DFT results

Calculations on cubic HfTaTc$_{2}$ (Fm-3m) with r2SCAN yield an average volume per atom of 16.5 Å³ per atom.

Calculations on hexagonal YAuSi (P6$_{3}$/mmc) with r2SCAN yield a shear modulus of elasticity of 52 GPa and an elastic modulus (E) of 134 GPa.

Calculations on orthorhombic MnVO$_{4}$ (Pnma) (temperature: 300) with r²SCAN+U (remark: without scattering by spins) yield a lattice thermal conductivity along the most conductive direction at 300 K (BTE, r2SCAN+U) of 5.08 W m-1 K-1, an average lattice thermal conductivity of the isotopically pure crystal at 300 K (BTE, r2SCAN+U) of 4.87 W m-1 K-1, an a-axis lattice thermal conductivity κ$_{lat}$ at 300 K (r2SCAN+U, phonon BTE) of 5.01 W m-1 K-1, a lattice contribution to the thermal conductivity along b at 300 K (Peierls–Boltzmann equation, r2SCAN with a Hubbard U correction) of 4.46 W m-1 K-1 and a lattice thermal conductivity along the c axis at 300 K (BTE, r2SCAN+U) of 5.08 W m-1 K-1.

With r²SCAN+rVV10, we obtain for tetragonal CsMg$_{4}$Sb$_{2}$P (P4/mmm) an average volume per atom of 29.0 Å³ per atom.

With r²SCAN+rVV10, with HSE06's ε∞, we obtain for defect chalcopyrite MnGa$_{2}$Se$_{4}$ a maximum thickness-extensional electromechanical coupling k_t² of 0.1 %, a g$_{33}$,max of 20.9 mV m/N, a maximum energy harvesting figure of merit e$_{31}$,f²/ε of 0.2 GPa and a maximum thickness-shear electromechanical coupling coefficient k² of 0.4 %.

Calculations on InGaO2 (R-3m) with r2SCAN yield an E$_{form}$ of -1.64 eV per atom.

Calculations on rhombohedral CrSnSe$_{3}$ (R-3) with r²SCAN+rVV10 yield an average volume per atom of 23.9 Å³ per atom.

With Boltzmann equation in r²SCAN+rVV10, we obtain for rhombohedral HfH$_{2}$S (R3m) a wave-like tunneling fraction of the lattice thermal conductivity at 300 K from the Boltzmann transport equation with r2SCAN of 0.45 %, a lattice thermal conductivity anisotropy ratio κ$_{max}$/κ$_{min}$ at 300 K (BTE, r2SCAN) of 1.03, a smallest principal value of the lattice thermal conductivity tensor at 300 K from the Boltzmann transport equation with r²SCAN of 34.32 W m-1 K-1, a mean ratio of phonon line width to phonon frequency at 300 K (DFT-BTE, r2SCAN) of 0.98 % and a mean κ$_{lat}$ at T = 300 K obtained by solving the phonon Boltzmann equation with r2SCAN force constants of 35.07 W m-1 K-1.

With a learned potential, harmonic, on a structure that the potential relaxed and DFT didn't, we obtain for LiAlTe2 (I-42d) a lowest zone-center optical phonon frequency (MLIP, imaginary shown as negative) of 54 cm⁻¹, a highest Γ-point phonon frequency without LO-TO splitting (machine-learning potential) of 352 cm⁻¹, a lowest phonon frequency at cell-doubling wavevectors from a machine-learning potential (negative if imaginary) of 36 cm⁻¹, a largest imaginary phonon frequency from a machine-learning potential (given as negative, 0 if none) of 0 cm⁻¹, a highest phonon wavenumber calculated with a machine-learning force field of 377 cm⁻¹ and an average phonon frequency from a machine-learning interatomic potential of 200 cm⁻¹.

With Boltzmann equation in r²SCAN, we obtain for orthorhombic AlSiCN (Pmn2$_{1}$) (temperature: 300) a mean phonon thermal conductivity at 300 K calculated with the r2SCAN functional of 255.5 W m-1 K-1, a smallest principal value of the lattice thermal conductivity tensor at 300 K from the Boltzmann transport equation with r²SCAN of 234.51 W m-1 K-1, a lattice thermal conductivity anisotropy ratio κ$_{max}$/κ$_{min}$ at 300 K (BTE, r2SCAN) of 1.25, a mean ratio of phonon line width to phonon frequency at 300 K (DFT-BTE, r2SCAN) of 0.18 % and a wave-like tunneling fraction of the lattice thermal conductivity at 300 K from the Boltzmann transport equation with r2SCAN of 0.04 %.

With r2SCAN, we obtain for wurtzite GaAs (P63mc) a shear modulus of elasticity of 47 GPa and an elastic modulus (E) of 116 GPa. In the lab, GaAs (F-43m) shows a shear modulus of 46.6 GPa and a Young's modulus of 124 GPa.

With r2SCAN, we obtain for orthorhombic HfIrCu (Pnma) a shear modulus of elasticity of 38 GPa and an elastic modulus (E) of 106 GPa.